{"formula": "HCHO* → HCO* + H*, Rh(111), 2.5 Me-amd nm⁻² precoverage", "case": "1.57 nm² cell, Me-amd: N,N'-dimethylacetamidinate", "xc": "r2SCAN+rVV10//rev-vdW-DF2", "remark": "the same calculation in rev-vdW-DF2 missed its lab check on clean surfaces' barriers; the slab's lower magnetic state isn't used; the clean surface's cell may differ in width", "difference in gas-referenced transition-state energy between the covered and clean surfaces (covered − clean) [eV]": -0.12}
{"formula": "reaction Ru(C6H6)(tmm)* → Ru(tmm)* + C6H6* on Ru(0001) precovered with 7.5 CO per nm²", "case": "1.59 nm² cell, tmm: trimethylenemethane", "xc": "optB88-vdW//rev-vdW-DF2", "remark": "the same calculation in rev-vdW-DF2 missed its lab check on clean surfaces' barriers; the clean surface's value is doubtful; DFT didn't follow the whole path", "difference in gas-referenced transition-state energy between the covered and clean surfaces (covered − clean) [eV]": -0.18}
{"formula": "H2O(ads) → OH(ads) + H(ads) on Mo(110) at a N(CH3)2 precoverage of 4.5 nm⁻²", "case": "1.12 nm² cell", "xc": "rev-vdW-DF2", "remark": "this method missed its lab check on clean surfaces' barriers; the layer rearranges into a higher form than its reference, and a lower one may exist; it binds differently on the clean surface", "difference in gas-referenced transition-state energy between the covered and clean surfaces (covered − clean) [eV]": 0.44}
{"formula": "reaction Ir(C2H4)2(Cp)* → Ir(C2H4)(Cp)* + C2H4* on Ir(111) precovered with 5.0 O per nm²", "case": "1.61 nm² cell", "xc": "optB88-vdW//rev-vdW-DF2", "remark": "the same calculation in rev-vdW-DF2 missed its lab check on clean surfaces' barriers; the clean surface's value is doubtful", "difference in gas-referenced transition-state energy between the covered and clean surfaces (covered − clean) [eV]": 0.14}